DFT (PBEsol) predicts that ordered Cd2Ge0.5Si0.5O4 in P3m1 (remark: doubtful) has a mean electronic relative permittivity of 4.125 and a long-wavelength refractive index (mean over directions) of 2.031.
DFT (PBEsol) predicts that ordered Sc0.5In0.5N in Fd-3m has a mean electronic relative permittivity of 9.194, a long-wavelength refractive index (mean over directions) of 3.032 and a birefringence (extraordinary less ordinary index) of 0.000.
DFT (PBEsol) gives VCoSi in F-43m (-1% biaxial strain parallel to (001)) (remark: doubtful) a mean electronic relative permittivity of 27.92 and a long-wavelength refractive index (mean over directions) of 5.284.
DFT (PBEsol) predicts that ordered In0.5Al0.5N in P3m1 (remark: doubtful) has a mean electronic relative permittivity of 6.359 and a long-wavelength refractive index (mean over directions) of 2.522.